Computed values

crystal & space group & system & theory & remark & result \\
\hline
(100)-oriented Ti2Pt2Pd surface & P4/mbm, no. 127 & 10.9 Å film & DFT-PBEsol & - & DOS within ~0.2 eV of EF 1.058 states/eV per atom \\
La2Ru3CoGa4 & P-4m2, no. 115 & - & r2SCAN+rVV10 & - & DOS within ~0.4 eV of EF 0.649 states/eV per atom \\
ordered Ga0.625Al0.375Sb & Cm, no. 8 & neutral Sb antisite on the Ga site (Sb_Ga) (site 3 of 5), 48-atom cell & DFT-r2SCAN & - & computed HOMO-LUMO gap 0.000 eV \\
(10-10)-oriented TaCrN surface & P31m, no. 157 & 17.5 Å film & r2SCAN+rVV10 & doubtful: it includes the strain energy of another functional's geometry & surface formation energy 3.0 J/m² \\
HfTaAl4 & F-43m, no. 216 & Zr-for-Hf substitution (Zr_Hf), 1 in 4 & DFT-PBEsol & - & optical reflectivity at a wavelength of 589 nm 55.30 %; refractive index at a wavelength of 589 nm 4.113; k (589 nm) 3.265; refractive index at a wavelength of 193 nm 1.373; k (193 nm) 2.795 \\
HfFe5 & F-43m, no. 216 & - & HSE12s & - & DOS within ~0.4 eV of EF 0.626 states/eV per atom; near-EF spin polarization -44.33 %; maximum local spin moment 3.339 μB \\
PtNi3 & R-3m, no. 166 & - & MACE-MPA-0 (machine-learned potential) & - & vL (polycrystal) 5.165 km s⁻¹; S-wave velocity of the polycrystalline material 2.713 km s⁻¹; Debye temperature ΘD from the average sound velocity 392.2 K \\
(010)-oriented BaMgS2 surface & Pmmn, no. 59 & 12.5 Å film & WC & - & electron affinity (EA) 2.6 eV \\
LaY2Lu3O9 & Cm, no. 8 & neutral Lu vacancy (V_Lu) (site 2 of 3), 30-atom cell & TASK & - & net spin magnetic moment per cell 3 μB; maximum local spin moment 0.709 μB \\
SrLaGa2 & P-1, no. 2 & Cd-for-Ga substitution (Cd_Ga) (8-fold site), 1 in 16 & DFT-r2SCAN & - & cell length a 4.409 angstrom; b lattice parameter 6.364 angstrom; c 9.086 angstrom; ⟨d⟩ from the doped site to its 2 NNs 2.855 angstrom; atomic volume change ΔΩ/Ω0 0.800 % \\
(110)-oriented BNbO4 surface & F-43m, no. 216 & 13.4 Å film & DFT-HSE06 & - & avg. NN distance rNN 1.514 angstrom; vertical distance between the film's topmost and bottommost nuclei 11.04 angstrom; minimum nearest-neighbour distance 1.336 angstrom \\
SnGe5Se3TeS2 & Cm, no. 8 & - & DFT-HSE06 & - & computed band gap 0.3 eV \\